1. amorphous HfO2 with 6.7 OH per nm², reaction O-H* + Hf(NMe2)4 → O-Hf(NMe2)3* + HNMe2 (Hf(NMe2)4 = tetrakis(dimethylamido)hafnium) at a full inhibitor layer of (diethylamino)trimethylsilane (bound by SiMe3(NEt2) + H* → SiC3H9* + C4H11N; 2.5 per nm²), less one molecule per cell,, 1.19 nm² cell: HSE06-D3(BJ)//r2SCAN+rVV10 (remark: not checked against measurements; includes a rearrangement of the surface; one patch of a glass that a learned potential made) energy of the separated products relative to the separated reactants -1.65 eV
2. gas-phase dissociative ionization e⁻ + ZnEtPh → ZnPh⁺ + C2H5 + 2 e⁻: ωB97M-V//ωB97X-D3(BJ) (remark: not checked against measurements) 0 K thermochemical limit for the reaction 9.98 eV
3. sphalerite-structure AlN:(B,Y) with 16.7 at.% B and 16.7 at.% Y relative to all cations, relaxed lattice parameters and positions (zero stress), one Al₃₂B₈Y₈N₄₈ SQS, no configurational averaging: r2SCAN+rVV10 effective coordination number (ECN) of Al 3.9, mean bond distance of Al to its bonded neighbours 1.899 angstrom, effective coordination number (ECN) of Y 4.2, mean bond distance of Y to its bonded neighbours 2.241 angstrom, effective coordination number (ECN) of B 3.2, mean bond distance of B to its bonded neighbours 1.539 angstrom
4. reaction Mo((CH3)3CNH)((CH3)3CN)(NH3)* → Mo((CH3)3CNH)((CH3)3CN)(NH2)* + H* on Mo/N-terminated β-Mo2N(001): harmonic transition-state theory on optB88-vdW//rev-vdW-DF2 (remark: the same calculation in rev-vdW-DF2 missed its lab check on barriers; the program warned about an electronic state; the barrier may be too low, as DFT didn't follow the whole path) lg(k_fwd/s⁻¹) at 200 °C 5.0, lg(k_fwd/s⁻¹) at 300 °C 6.2, lg(k_fwd/s⁻¹) at 400 °C 7.1, log10 of the reverse rate constant in s⁻¹ at 300 °C, per site at unit coverages 1.2
5. Si(110), with one H on each top Si atom, etch step (*Si)(*SiH)SiF2 + H2O(g) → (*Si)SiF2(OH) + *SiH2 (H2O breaking the Si-Si chain bond; once the site has reacted with 1 HF), 1.25 nm² cell: transition-state theory on HSE06-D3(BJ)//r2SCAN+rVV10 (remark: r2SCAN+rVV10 missed its lab check on barriers) base-10 logarithm of the forward rate per unoccupied site in s⁻¹, from the gas at 1 Torr, 25 °C -17.1, base-10 logarithm of the forward rate per unoccupied site in s⁻¹, from the gas at 1 Torr, 250 °C -9.0, base-10 logarithm of the forward rate per unoccupied site in s⁻¹, from the gas at 1 Torr, 600 °C -4.5, log10 of the rate constant (s⁻¹) from the adsorbed state at 25 °C -10.4
6. dissociative electron ionisation of isolated BCl₃(OH₂) (products: BCl₃, H₂O⁺, 2 e⁻): ωB97M-V//ωB97X-D3(BJ) (remark: not checked against measurements) 0 K thermochemical limit for the reaction 12.71 eV
7. gas-phase reaction GaF2(OH) → GaF2 + OH: a collision-limit estimate on CCSD(T)//PBE0-D3(BJ) (remark: not checked against measurements) maximum possible log10 k∞ at 200 °C, k∞ in s⁻¹ -29.0, maximum possible log10 k∞ at 300 °C, k∞ in s⁻¹ -20.9, maximum possible log10 k∞ at 400 °C, k∞ in s⁻¹ -15.2
8. cyclo[CH2CH2CHCHCH2CHCHCH] adsorbed on Si-terminated PtSi(011) (axes b < a < c): optB88-vdW//rev-vdW-DF2 (remark: the same calculation in rev-vdW-DF2 missed its lab check; the surface itself rearranges) formation energy relative to CH₄(g) and H₂(g) 6.40 eV
9. the gas-phase dissociative ionization e⁻ + GaCl2(NEt2) → GaCl(NEt2) + Cl⁺ + 2 e⁻: r2SCAN-D4//ωB97X-D3(BJ) (remark: not checked against measurements) 0 K thermochemical limit for the reaction 17.30 eV
10. gaseous Se(SMe)2, name: bis(methanethiolato)selenium: ωB97M-V//ωB97X-D3(BJ) (remark: not checked against measurements) vertical IE 8.61 eV, adiabatic IE 8.05 eV, adiabatic electron affinity (EA_a) 0.71 eV, anion VDE 2.06 eV
11. cleavage of the Si–O bond by H₂SO₄ in water for the Si(OH)₂F-OSi(OH)₃ cluster model of SiO₂, associative reaction path, 1 M etchant as a preformed complex, 3 added explicit waters: ωB97M-V/C-PCM//B3LYP-D4 (remark: this method missed its lab check) free energy of the pre-reaction complex with respect to the isolated reactants at 25 °C 1.1 kJ/mol, Gibbs energy change from the separated reactants to the first intermediate (adduct) at 25 °C 53.1 kJ/mol, Gibbs energy ΔG of transition state 2 (transfer of hydrogen) relative to the infinitely separated reactants at 25 °C 71.7 kJ/mol, ΔG(IM2) relative to isolated reactants (adduct, T = 25 °C) 63.0 kJ/mol, relative Gibbs energy of TS3 (Si-O scission, 25 °C, separated reactants = 0) 62.4 kJ/mol, G_rel of the product complex (25 °C, reference: infinitely separated reactants) 36.0 kJ/mol
12. 2H-MoS2 (space group P63/mmc), Cr on Mo's site: r2SCAN+rVV10 Q_Bader(Cr), q = 0 1.20 e, Q_Bader(Cr), q = -1 1.24 e
13. α-cristobalite SiO2(101) with 4.9 single silanols per nm², reaction Hf-O-H* + Hf(NMe2)4 → Hf-O-Hf(NMe2)3* + HNMe2 (next cycle's ligand exchange; following O-H* + HfCl4 → O-HfCl3* + HCl and then O-HfCl3* + H2O → O-HfCl2(OH)* + HCl and then O-HfCl2(OH)* + H2O → O-HfCl(OH)2* + HCl and then O-HfCl(OH)2* + H2O → O-Hf(OH)3* + HCl; the grafted Hf is bonded to one O and one OH of the surface), 1.63 nm² cell: transition-state theory on r2SCAN+rVV10 (remark: this method missed its lab check on barriers; a lower path may exist; other bonds change too; the products lie above the transition state) log10 of the rate constant in s⁻¹ from the adsorbed state at 100 °C 11.5, log10 of the rate constant in s⁻¹ from the adsorbed state at 200 °C 11.9
14. amorphous multicomponent oxide with In, Ga and Zn cations in a mole ratio of 2:1:1, Zn atom (bonded to 5 O; 3.10 Å from the defect) at interstitial H (charge -1; as H on metal; nearest metals Zn at 1.7 Å, In at 1.9 Å, In at 2.6 Å, Zn at 2.7 Å and In at 3.0 Å): HSE06 on r2SCAN geometries (remark: such values missed their lab check; a learned potential made the glass; usually not the lowest form at this charge) ⁶⁷Zn quadrupolar coupling constant C_Q 23.9 MHz
15. N_O in amorphous In-Ga-Zn-O (In:Ga:Zn = 2:3:1), in place of an O atom that had two Ga neighbors at 1.84 and 1.87 Å and one In neighbor at 2.07 Å: HSE06 (remark: a learned potential made the glass; not checked against measurements, and a related check on crystals missed; one site in one model) charge-state transition level (+/−) referenced to the VBM 1.33 eV
16. aqueous-phase oxidation, with HO₂⁻ as the oxidant, of the germanium–silicon bond in the Ge(OSiH₃)₃-SiH₃ cluster used to model SiGe under its native oxide, 3 additional explicit water molecules, 1 M etchant, stepwise oxidation, alternative to the lowest pathway found: r2SCAN-D4/SMD//B3LYP-D4 (remark: this method missed its lab check; rough, as a constrained structure stands in for a saddle; the vibrations don't confirm a saddle; ωB97M-V's barriers for Ge and SiGe are far above those from measured etch rates) effective activation Gibbs energy at 25 °C (maximum rise above the lowest preceding minimum, reactants included) 38.3 kJ/mol
17. InGaZnO₄ (amorphous, low density, 5.53 g/cm³), O atom (bonded to 1 In, 1 Ga and 2 Zn; 3.47 Å from the defect) at interstitial H (charge +1; as a hydroxyl; nearest metals Ga at 2.3 Å, Zn at 2.6 Å, Zn at 2.7 Å, Ga at 2.9 Å and In at 3.1 Å): HSE06 on r2SCAN geometries (remark: such values missed their lab check; a learned potential made the glass) electric quadrupole coupling constant C_Q of the O-17 nucleus 3.62 MHz
18. polar Pca2₁ ZrO₂ containing Al on 6.25% of cation sites together with compensating O-site vacancies on 1.56% of O sites, (111) epitaxial film, biaxial strain of +1%, alloy modelled by one Zr₃₀Al₂O₆₃ SQS, spatially uniform switching by oxygen transit through the metal planes, via Pbcm: r2SCAN+rVV10 (remark: not checked against measurements) transition-state energy for polarization switching, relative to the initial polar state 142.1 meV per formula unit, relative energy of the reversed state (initial state = 0, dopants not redistributed) 17.9 meV per formula unit, half the switched polarization along c 75.2 μC/cm2, out-of-plane spontaneous polarization 43.3 μC/cm2
19. Os (space group P63/mmc), free-standing 0.22 nm thick (0001) film, 1 atomic layer, 300 K, current along [1-100]: RPBE on rescaled r2SCAN geometries (remark: not checked against measurements; the relaxation wasn't fully converged; functionals differ widely on its moments) width-normalised ballistic conductance for a chemical potential shift of -0.2 eV 10.5 G₀/nm, width-normalised ballistic conductance for a chemical potential shift of -0.1 eV 10.7 G₀/nm, width-normalised ballistic conductance for a chemical potential shift of +0.1 eV 10.2 G₀/nm, width-normalised ballistic conductance for a chemical potential shift of +0.2 eV 9.91 G₀/nm
20. two-atom system of uncharged Be and Sr in free space, lowest state identified, spin-unrestricted SCF: scalar-relativistic CCSD(T) (remark: less sure, as one determinant describes the pair poorly; unlike r2SCAN's) net number of unpaired spins at a separation of 2.6 Å 0.00
21. amorphous Al2O3 on amorphous InGaZnO4, Ga atom (bonded to 4 O at 1.83 to 1.89 Å; 2.6 Å from the defect's centre; 0.8 Å into the amorphous InGaZnO4 from the interface) at an O vacancy with added 2 H (charge +4; 1.8 Å into the amorphous InGaZnO4 from the interface) in a stack: r2SCAN ΔSCF on HSE06 geometries (remark: atoms' shifts narrowly missed their lab check; one small model of the interface; includes a wider rearrangement of the stack; atoms move off their sites; the passivant doesn't stay bonded at the defect; the defect has rebonded away from its first site) Ga 2p BE shift (reference: mean peak position inside the amorphous InGaZnO₄, defect absent) 1.02 eV
22. MgO (magnesium oxide) (space group Fm3̄m), B-for-Mg substitution adjacent to an O monovacancy, charge +3, Cs symmetry, local vibrational mode: the 4th highest of 4: r2SCAN fractional contribution of the defect's boron atom to the kinetic energy of the mode 0.59, fraction of the mode's kinetic energy on one O atom 1.40 Å from the defect B atom 0.08, KE(O)/KE(mode) for O at 1.41 Å from defect B (higher ratio of 2 such atoms) 0.07, mode kinetic energy fraction on O at 1.41 Å from the defect B atom (lower value of 2 such neighbors) 0.07, angle between ⟨111⟩ and the displacement of the defect B atom 3 °
23. SiI₃CH₂CHCH₂ adsorbed on the Si-terminated NiSi₂(111) surface: optB88-vdW//rev-vdW-DF2 (remark: the same calculation in rev-vdW-DF2 missed its lab check on binding energies) ΔG of adsorption at 200 °C and a pressure of 10 Pa, harmonic adsorbate model 0.18 eV, ΔG of adsorption at 300 °C and a pressure of 10 Pa, harmonic adsorbate model 0.50 eV, ΔG of adsorption at 400 °C and a pressure of 10 Pa, harmonic adsorbate model 0.83 eV
24. the gas-phase dissociative ionization e⁻ + CF3CF2CHF2 → CHF2CFCF3 + F⁺ + 2 e⁻, parent molecule: 1,1,1,2,2,3,3-heptafluoropropane: B2GP-PLYP-D3(BJ)//ωB97X-D3(BJ) (remark: this method's mean absolute error is over its lab check's limit) 0 K thermochemical limit for the reaction 22.24 eV
25. the gas-phase dissociation SiCl3(OPh) → SiCl3 + OPh: ωB97M-V//ωB97X-D3(BJ) (remark: not checked against measurements) ΔE_diss(0 K) 4.24 eV
26. two-atom system of uncharged Cs and Lu in free space, most stable electronic state found, E = 0 for the dissociated atoms: scalar-relativistic PBE0 (remark: not checked against measurements) interaction potential at an internuclear distance of 1.5 Å 45.67 eV, interaction potential at an internuclear distance of 1.6 Å 32.45 eV, interaction potential at an internuclear distance of 1.8 Å 16.62 eV, interaction potential at an internuclear distance of 2 Å 8.486 eV, interaction potential at an internuclear distance of 2.2 Å 4.312 eV, interaction potential at an internuclear distance of 2.4 Å 2.126 eV
27. the reaction Al(CH3CH(CH2)CH3)(Cp)* → Al(Cp)* + CH3CH(CH2)CH3* on Al/Ir-terminated IrAl(110): harmonic transition-state theory on RPBE//rev-vdW-DF2 (remark: no saddle, as the path falls straight to the products) lg(k_fwd/s⁻¹) at 200 °C 2.1, lg(k_fwd/s⁻¹) at 300 °C 4.2, lg(k_fwd/s⁻¹) at 400 °C 5.6, log10 of the reverse rate constant in s⁻¹ at 300 °C, per site at unit coverages 1.8
28. LaAlO₃ (amorphous), reaction La-O + HF → La-F + H-O of one molecule with one La-O bond, at one 2.79 Å bond picked for a low transition state, with the attacked La bonded to 6 O, and the leaving O to 4 La at angles of 87°, 127° and 130° to the bond, before the molecule comes: r2SCAN+rVV10 (remark: a learned potential made the glass) Bader charge on the attacked La atom 2.12 e, Bader charge on the leaving O atom -1.36 e
29. Ru (space group P63/mmc), Ni migration by the vacancy mechanism, on Ru's site, paired with a vacancy of Ru: RPBE on r2SCAN geometries (remark: not checked against measurements) 3D migration barrier 1.91 eV, highest saddle-point energy for solute jumps, relative to the most stable solute–vacancy pair 1.58 eV, impurity–vacancy binding energy (positive if attractive) 0.13 eV
30. gas-phase reaction Ga(NiPr2)3 → Ga(NiPr2)2 + NiPr2: a collision-limit estimate on ωB97M-V//PBE0-D3(BJ) (remark: not checked against measurements) maximum possible log10 k∞ at 200 °C, k∞ in s⁻¹ -10.4, maximum possible log10 k∞ at 300 °C, k∞ in s⁻¹ -4.8, maximum possible log10 k∞ at 400 °C, k∞ in s⁻¹ -0.9
31. Cu (space group Fm3̄m), Co_Cu at the 60° 1/2⟨110⟩ dislocation, b = 1/2⟨110⟩, line direction ⟨110⟩, slip plane (111), defect spacing of 7.6 Å along the line: r2SCAN on PBEsol geometries (remark: this method missed its lab check; only the best place tried, as it's hardly bound or is repelled) dislocation binding energy Eb (Eb > 0 means attraction) 0.01 eV
32. gas-phase protolysis MoH2Cp2 + HI → MoH2CpI + CpH: ωB97X-D3(BJ) reaction entropy change ΔS at 298 K and a pressure of 1 bar 56.2 J/(mol K), zero-point vibrational energy contribution to the heat of reaction 5.6 kJ/mol